Calculated properties

Co monomer on Al(111) with a quarter of the first-layer atoms replaced by In by r2SCAN+rVV10 (remark: the adatom is metastable, as it's lower once it enters or rearranges the surface; functionals disagree on its spin; the added element's arrangement is assumed) -> energy change on exchange with a surface atom -0.868 eV
one adsorbed Si atom on an Cu(110) substrate by r2SCAN+rVV10 -> energy change on exchange with a surface atom 0.051 eV
one adsorbed Au atom on an Mg(0001) substrate by r2SCAN+rVV10 -> energy change on exchange with a surface atom -0.761 eV
Co monomer on Ta(110) with a quarter of the first-layer atoms replaced by Bi by r2SCAN+rVV10 (remark: the adatom is metastable, as it's lower once it enters or rearranges the surface; probably depends on the cell's size; functionals disagree on its spin; the added element's arrangement is assumed) -> energy change on exchange with a surface atom -1.670 eV
a single Co adatom on Au(111) under 3% of biaxial tension by r2SCAN+rVV10 -> energy change on exchange with a surface atom -0.379 eV
one adsorbed Co atom on an Nb(100) substrate by r2SCAN+rVV10 -> energy change on exchange with a surface atom 0.741 eV
a single Ta adatom on Mo(100) by DFT (PBEsol) -> energy change on exchange with a surface atom -0.277 eV